Q: What does HSE06 ΔSCF on r²SCAN+rVV10 geometries give for a Hf atom (bonded to 4 I, and to 2 O of the surface) of intact adsorbed HfI4 on bare monoclinic HfO2(-111) (coverage 0.76 per nm²) (remark: not checked against measurements; less sure for a transition metal in a compound)?
A: The Hf 4f7/2 BE shift from Hf with 4 bonded I neighbors in HfI₄ vapor is -1.42 eV.